Ca2Fe7O11 (C2/m) | r2SCAN+U | splitting between the top valence band and the next same-spin band 0.00 eV